{"compound": "Al(N(CH3)2)3 adsorbed on Al-terminated θ-CuAl2(001) precovered with 3.8 N(CH3)2 per nm²", "system": "in-plane cell area 1.83 nm²", "method": "optB88-vdW//rev-vdW-DF2", "remark": "the same calculation in rev-vdW-DF2 missed its lab check on clean surfaces; the surface itself rearranges; the layer rearranges into a higher form than its reference, and a lower one may exist", "energy of adsorption (negative = exothermic) [eV]": -1.16, "change in adsorption energy relative to the clean surface (positive = weaker binding) [eV]": 1.64}
{"compound": "amorphous In-Ga-Zn oxide (In:Ga:Zn = 3:2:1)", "system": "O atom (bonded to 3 In; 3.08 Å from the defect) at an O vacancy (charge 0; the missing O was bonded to 4 In; nearest metals In at 1.7 Å, In at 2.1 Å, In at 2.1 Å, In at 2.3 Å and Ga at 3.3 Å)", "method": "LAK on r²SCAN geometries", "remark": "such values missed their lab check; a learned potential made the glass", "oxygen-17 quadrupolar coupling C_Q [MHz]": 5.40}
{"compound": "polar orthorhombic (Pca21) Hf0.5Zr0.5O2", "system": "(011) film at -3% biaxial strain, one quasi-random Hf16Zr16O64 cell, uniform polarization reversal with oxygen crossing the cation planes, through Pbcm", "method": "GGA-PBEsol", "remark": "not checked against measurements", "spontaneous polarisation along c, taken as half the switched charge [μC/cm2]": 65.2}
{"compound": "amorphous In-Ga oxide (In:Ga = 1:5)", "system": "O atom (bonded to 1 In and 2 Ga; 3.26 Å from the defect) at an O vacancy holding one H (charge +1; as H on metal; the missing O was bonded to 3 Ga; nearest metals Ga at 1.8 Å, Ga at 2.0 Å, Ga at 2.1 Å, Ga at 3.1 Å and Ga at 3.6 Å)", "method": "r²SCAN", "remark": "such values missed their lab check; a learned potential made the glass", "oxygen-17 quadrupolar coupling C_Q [MHz]": 5.75, "asymmetry parameter of the nuclear quadrupole interaction": 0.28}
{"compound": "gaseous Rh(hfac)(cod)", "system": "name: (1,5-cyclooctadiene)(hexafluoroacetylacetonato)rhodium", "method": "G0W0@ωB97X-D3(BJ)//ωB97X-D3(BJ)", "remark": "not checked against measurements", "electron binding energy of occupied level 1, numbered downward from the highest with degenerate levels taken together [eV]": 7.9, "electron binding energy of occupied level 2, numbered downward from the highest with degenerate levels taken together [eV]": 8.7, "electron binding energy of occupied level 3, numbered downward from the highest with degenerate levels taken together [eV]": 8.7, "electron binding energy of occupied level 4, numbered downward from the highest with degenerate levels taken together [eV]": 8.9, "electron binding energy of occupied level 5, numbered downward from the highest with degenerate levels taken together [eV]": 9.7, "electron binding energy of occupied level 6, numbered downward from the highest with degenerate levels taken together [eV]": 10.0}
{"compound": "hydroxylated monoclinic HfO2(-111), with 2.3 terminal OH and 2.3 bridging OH per nm²", "system": "band of the bend of OH bonded to two Hf (the 2nd highest in wavenumber of 3 such; one mode per cell) at the reacting site before the step O-H* + HfCp2Cl2 → O-Hf(C5H5)2Cl* + HCl, 1.3 nm² cell", "method": "GGA-PBEsol", "remark": "not checked against measurements; other bonds also changed, which the equation doesn't show", "surface-normal component of the infrared intensity per cell [km/mol]": 53}
{"compound": "second transition structure in the reaction where HF cleaves the Si–N bond of Si(NH2)2(OH)–NHSiH3 (a molecular model of silicon nitride) in water", "system": "6 further explicit waters, etchant at 1 mol/L, associative path; at this point: H transfer", "method": "ωB97M-V/SMD//B3LYP-D4", "Wiberg bond order between the central Si and the leaving N": 0.75, "q_IAO(central Si) [e]": 1.76, "IAO charge on the leaving N [e]": -1.18}
{"compound": "an extra Sn atom in porous organosilicate glass (SiCOH) with two methyl groups to three Si", "system": "charge +2, Fermi level at mid-gap, mean over cells' lowest sites", "method": "r²SCAN", "remark": "not checked against measurements; the glass is a bond-switching model", "dissolution energy relative to bulk Sn [eV]": 4.03, "solution energy with a gas-phase Sn atom as reference [eV]": 0.90}
{"compound": "Ge dangling bond (backed by two Ge and one Si) with B in place of the Ge near the interface of SiO2 on relaxed Si0.25Ge0.75(001)", "system": "0.5 Å deep in Si0.25Ge0.75, measured from interface 2", "method": "HSE", "remark": "one site in one model; this method missed its lab check", "isotropic B-11 hyperfine coupling constant of the atom with the largest spin density, charge state +1 [MHz]": 186.6}
{"compound": "TaN/o-Hf0.5Zr0.5O2/TaN stack in short circuit ((001)-oriented Pca2_1 film, Ta-terminated (111) electrodes)", "system": "8 cation layers thick, ordered alloy, rock-salt TaN strained to match the film, abrupt interfaces, single domain, polarization referenced to cubic fluorite, 1/2 extra F per outermost cation at the top interface, polarization pointing away from that interface", "method": "r²SCAN+rVV10", "remark": "not checked against measurements; an electrode reconstructed; an electrode reconstructed in the reference capacitor; includes any change in the interface's reconstruction", "energy change from the stoichiometric interface (relative to F2 at 0 K, uncorrected) [eV per F added]": -4.30}
{"compound": "triclinic Ge4SSe3", "space_group": "No. 2", "system": "substitutional Sn on the S site, ordered alloy", "method": "G₀W₀@r²SCAN + r²SCAN+rVV10 relaxation energies", "remark": "a lower state may be missing; a charge may not be stable; not converged with the cell's size; not checked against measurements", "acceptor ionization energy (1-/0) [eV]": 0.84, "double acceptor level (2-/1-) above Ev [eV]": 0.94}
{"compound": "amorphous In-Ga-Zn oxide (In:Ga:Zn = 2:1:3)", "system": "O atom (bonded to 2 In and 2 Zn; to 2 In and 1 Zn without the defect; 2.78 Å from the defect) at interstitial H (charge -1; as a hydroxyl; nearest metals Zn at 2.2 Å, In at 2.4 Å, In at 2.6 Å, Zn at 2.7 Å and Zn at 2.8 Å)", "method": "r²SCAN", "remark": "such values missed their lab check; a learned potential made the glass; it may ionize in a larger cell; metals trap two of the electrons, and in HSE06 such forms are almost never as stable as charge +1", "oxygen-17 quadrupolar coupling C_Q [MHz]": 2.97, "asymmetry parameter of the nuclear quadrupole interaction": 0.39}
{"compound": "non-crystalline In-Zn oxide of metal composition In:Zn = 1:1", "system": "O atom (bonded to 4 In; 2.93 Å from the defect) at interstitial H (charge -1; as a hydroxyl; nearest metals In at 2.6 Å, Zn at 2.6 Å, In at 2.6 Å, In at 2.9 Å and Zn at 2.9 Å)", "method": "r²SCAN", "remark": "not checked against measurements; a learned potential made the glass; metals trap two of the electrons, and in HSE06 such forms are almost never as stable as charge +1; includes a lasting rearrangement of the glass; without the cell's charged background, about 0.2 eV higher per unit of positive charge; with the core hole its sign may differ", "initial-state chemical shift of the O 1s binding energy from its mean in the defect-free film [eV]": 0.20, "ΔEB(O 1s, initial state) with respect to the same site in the defect-free cell [eV]": 0.23}
{"compound": "non-crystalline In-Ga oxide of metal composition In:Ga = 3:1", "system": "In atom (bonded to 5 O; 2.94 Å from the defect) at an O vacancy holding two H (charge +2; as one H on metal and a hydroxyl; the missing O was bonded to 3 In and 1 Ga; nearest metals Ga at 2.0 Å, In at 2.1 Å, In at 2.2 Å, In at 2.4 Å and In at 3.6 Å)", "method": "r²SCAN", "remark": "not checked against measurements; a learned potential made the glass; without the cell's charged background, about 0.2 eV higher per unit of positive charge; with the core hole its sign may differ", "initial-state chemical shift of the In 1s binding energy from its mean in the defect-free film [eV]": 0.12, "ΔEB(In 1s, initial state) with respect to the same site in the defect-free cell [eV]": 0.23}
{"compound": "TiN (titanium nitride)", "space_group": "No. 225", "system": "ordered alloy with Ta substituting for 1 of 8 Ti atoms, neutral Ti7TaN8 cell of symmetry Fm-3m, in tension along [100], other stresses relaxed", "method": "RPBE", "Cauchy stress at 15% tensile strain [GPa]": 27.6}
{"compound": "Pb2ZrTiO6", "space_group": "R3m", "system": "Er on Zr's site", "method": "DD-RSH-CAM", "remark": "this charge state isn't settled", "nearest-neighbour distance dNN of Er (neighbour: O), charge +3 [Å]": 2.15, "Δr(Er) from the lattice site, q = +3 [Å]": 0.27, "nearest-neighbour distance dNN of Er (neighbour: O), charge -1 [Å]": 2.13, "Δr(Er) from the lattice site, q = -1 [Å]": 0.15}
{"compound": "β-silicon nitride", "system": "Si antisite on the N site paired with substitutional Al on the Si site, N site with Si coordination number 3 and average bond distance 1.73 Å, supercell moment 0 μB for charge 0, 1 μB for charge -1, metastable atomic arrangement for charge -1", "method": "HSE", "remark": "one charge is never the lowest (negative U); the pair isn't bound at some charges; such barriers missed their lab check, and real ones can be far lower", "ΔEb for electron capture, q = 0 (classical, from potential energy curves along the configuration coordinate) [eV]": 0.02, "Marcus electron-capture barrier, q = 0 [eV]": 0.01}
{"compound": "MgZn3Se4", "space_group": "P-43m", "system": "I on Se's site, an ordered alloy, with the pure elements as reservoirs", "method": "r²SCAN with HSE06 band edges", "remark": "not converged with the cell's size; not checked against measurements", "formation energy (EF = Eg/2) [eV]": 0.74, "favoured charge state with the Fermi energy at the middle of the band gap [e]": 1}
{"compound": "wurtzite GaN", "space_group": "P63mc", "system": "O on N's site next to interstitial H, net spin 1 μB at charge +1 and 0 μB at charge 0, in a metastable form at charge 0", "method": "HSE", "remark": "one charge is never the lowest (negative U); the pair isn't bound at some charges", "donor level (0/1+) above Ev [eV]": 2.98, "donor ionization energy (0/1+) [eV]": 0.23}
{"compound": "ZnO (P63mc) with Mn on 2.78% of the Zn sites (1.2×10²¹ cm⁻³)", "system": "periodic array of neutral dopants, at the undoped r2SCAN lattice, no spin-orbit coupling", "method": "r²SCAN", "remark": "not checked against measurements", "magnetic moment per dopant atom [Bohr magnetons]": 5, "on-site magnetic moment of manganese [Bohr magnetons]": 4.43, "magnetic moment on the neighbours of Mn [Bohr magnetons]": 0.20}
{"compound": "solid Ga2(C5H9O2)2(C4H9)4 (C5H9O2 has SMILES [O-]CC1CCCO1, C4H9 has SMILES [CH2-]C(C)C)", "system": "molecular crystal, P-1, Z = 1 per primitive cell, hypothetical packing taken from the Al analogue", "method": "rev-vdW-DF2", "⟨Ga–O⟩ [Å]": 2.203, "⟨Ga–C⟩ [Å]": 1.987, "minimum intermolecular H–H distance [Å]": 2.10, "min. intermol. C-H dist. [Å]": 2.92, "min. intermol. O-H dist. [Å]": 2.83}
{"compound": "(100) silicon with a 2×1 dimer reconstruction and every dimer atom singly I-terminated", "system": "etch step (*Si)2(*SiI)SiI + NH3(g) → (*Si)2(*SiI)Si(NH2) + HI(g) (NH3 replacing I), simulation cell of 1.18 nm²", "method": "rev-vdW-DF2//r²SCAN+rVV10", "remark": "not checked against measurements; includes the strain of a crowded layer", "pre-reaction adsorption energy (negative = favorable) [eV]": -0.16, "reaction energy from separated reactants to separated products [eV]": 0.32, "reaction energy from separated reactants to adsorbed products [eV]": 0.04, "E_des of the gaseous product [eV]": 0.28}
{"compound": "gas-phase abstraction Ru(p-cymene)(trimethylenemethane) + CH3 → Ru(cyclo[C(CH(CH2)(CH3))CHCHC(CH3)CHCH])(trimethylenemethane) + CH4", "system": "cymene: p-cymene, tmm: trimethylenemethane", "method": "PBE0-D3(BJ)//ωB97X-D3(BJ)", "remark": "the same calculation in ωB97M-V missed its lab check on transition metals' reaction enthalpies", "enthalpy of reaction at 298 K [kJ/mol]": -17.9}
{"compound": "Pca2₁ Hf0.5Zr0.5O2:N (3.12% anion-site substitution, 1.56% of O sites vacant for charge compensation)", "system": "(001) thin film, in-plane biaxial strain 0%, one Hf16Zr16O61N2 quasirandom supercell, homogeneous ferroelectric switching with the path passing through the tetragonal polymorph", "method": "HSE06 on r²SCAN+rVV10 geometries", "remark": "the tetragonal structure is distorted", "theoretical electronic band gap (at the transition state) [eV]": 4.87}
{"compound": "cubic Au (gold)", "space_group": "No. 225", "system": "interstitial O at the 60° dislocation with Burgers vector b = 1/2⟨110⟩, b = 1/2⟨110⟩, line direction ⟨110⟩, slip plane (111), defect spacing of 8.7 Å along the line", "method": "GGA-PBEsol", "nearest-neighbor distance of O in the bulk [Å]": 2.11, "Löwdin charge of O in the bulk [e]": -0.92}
{"compound": "amorphous InGaZnO4 generated with a cooling rate of 270 K/ps", "system": "In atom (bonded to 5 O; 2.67 Å from the defect) at interstitial H (charge +1; as a hydroxyl; nearest metals Zn at 2.3 Å, Zn at 2.6 Å, In at 2.7 Å, Ga at 2.7 Å and Zn at 2.7 Å)", "method": "HSE06 on r²SCAN geometries", "remark": "such values missed their lab check, which had only other elements; a learned potential made the glass", "¹¹⁵In NMR quadrupolar coupling parameter C_Q [MHz]": 365}
{"compound": "amorphous Si28B6P4O75 (BPSG, 3 B : 2 P : 14 Si)", "system": "one triplet O2 molecule, at one cell's bottleneck, in a ring of 5 Si, 3 B, 2 P and 10 O atoms, centred 2.05 Å from the nearest atom of the undisturbed glass, closest contact O to B 2.48 Å", "method": "rev-vdW-DF2 on r²SCAN+rVV10 geometries", "remark": "not checked against measurements; the glass is a bond-switching model; the search can miss sites where the gas takes an electron or reacts", "permeation activation energy EP (maximum along the most favorable pathway through the glass, measured from the free gas) [eV]": 0.94, "migration barrier from the lowest-energy site to the highest saddle point on the most favorable path through the glass [eV]": 1.16}
{"compound": "zircon-type ZrSiO4", "system": "substitutional Y on the Zr site paired with substitutional N on the O site, charge 0, spin 1, about Cs symmetry, nucleus: O with 1 Si at 1.60 Å and 2 Zr at 2.14 to 2.28 Å, 2.7 Å from the atom with the most spin, mean of 2 alike", "method": "HSE", "principal component of A(¹⁷O) with the smallest absolute value [MHz]": 0.78, "¹⁷O A-tensor eigenvalue of intermediate magnitude [MHz]": 1.22, "¹⁷O A-tensor eigenvalue of largest magnitude [MHz]": -7.77, "core contribution to the ¹⁷O Fermi contact term [MHz]": 2.35}
{"compound": "HfF4(100) + 1 HfF4 unit", "system": "ligand transfer F* + SiHCl(CH3)2 → Cl* + SiHF(CH3)2, which hands Cl to the added Hf atom (originally bonded to 6 F), surface area of 1.52 nm² per cell", "method": "rev-vdW-DF2//r²SCAN+rVV10", "remark": "r2SCAN+rVV10 missed its lab check on barriers; a more strongly bound state lies off this path", "overall activation energy with desorption included, taken as the largest climb from any state to a later one [eV]": 0.73}
{"compound": "the aqueous cleavage of the Si-N bond of Si(NH2)2(OH)-NH2 (a cluster model of silicon nitride) by water", "system": "3 further explicit waters, in pure water, a second alternative to the lowest path found, associative path", "method": "LC-ωPBE-D3(BJ)/SMD//B3LYP-D4", "remark": "this method missed its lab check; ωB97M-V's Si-N barriers are far below those from measured etch rates", "Gibbs energy of activation at 25 °C taken as the largest increase from the reactants or any preceding minimum [kJ/mol]": 56.8}
{"compound": "Mo(110) (clean surface)", "system": "surface Mo atom (bonded to 10 Mo, and to Al of the adsorbate; level with the adsorbate-free surface's top heavy atom) beside intact adsorbed AlHMe2, surface coverage 0.89 nm⁻²", "method": "r²SCAN on r²SCAN+rVV10 geometries", "remark": "partly dissociated, with a bond stretched by over 18%; at best metastable, as a reacted form is lower", "Bader effective charge of molybdenum in the ground state [e]": -0.17, "final-state partial charge on Mo from Bader analysis, including the charge of the core hole [e]": -0.63}
{"compound": "MoSe2 (2H polytype, P63/mmc) containing 5.0×10²⁰ Cl atoms per cm³ on 1.56% of its Se lattice sites", "system": "layered bulk, q = 0 dopants in a periodic supercell, cell fixed at the host r2SCAN+rVV10 lattice, dopant site 3m", "method": "r²SCAN on r²SCAN+rVV10 geometries", "remark": "not checked against measurements; another form is close in energy, and other methods may prefer it", "spin-orbit correction to the Fermi energy measured from the conduction band minimum of the undoped host with rigid bands at the same electron density [eV]": 0.000}